DFT-r2SCAN gives Hf3Zn2Ga2 (space group Immm) a volume per atom of 17.5 Å³ per atom. DFT-r2SCAN gives Zr$_{6}$Cu$_{5}$Al (space group Immm) a volume per atom of 17.7 Å³ per atom. r²SCAN+rVV10 gives Fr2In2As2O (space group C2/m) a volume per atom of 30.3 Å³ per atom. DFT-r2SCAN gives SrZn2In3 (space group C2/m) a volume per atom of 24.4 Å³ per atom. DFT-r2SCAN gives Y3Zn4Ga4 (space group Immm) a volume per atom of 19.3 Å³ per atom. DFT-r2SCAN predicts that K3PrSb2O6 (space group P-3m1) has a volume per atom of 19.8 Å³ per atom. DFT-r2SCAN predicts that FeZnGe (space group Pmmm) has a volume per atom of 15.5 Å³ per atom. DFT-r2SCAN predicts that CoGaAlS$_{4}$ (space group P4$_{1}$22) has a volume per atom of 17.9 Å³ per atom.